Y4Co2In5 [P2/m] by r2SCAN → mean Y Bader volume 16.8 Å3, mean Co Bader volume 20.6 Å3, mean In Bader volume 30.2 Å3